[DFT-r2SCAN] BaF6V (R-3m, rhombohedral): unit cell dimension a = 7.401 angstrom, c lattice constant = 7.108 angstrom, density = 4.466 g/cm3, average nearest-neighbor distance = 1.961 angstrom